First-principles data

AM05 gives tetragonal Zr$_2$ReRh (P4/mmm, No. 123) a volume of 17 A^3/atom.

PBEsol gives rhombohedral Ga$_3$AlAs$_2$Sb$_2$ (R3m, No. 160) a volume of 26 A^3/atom.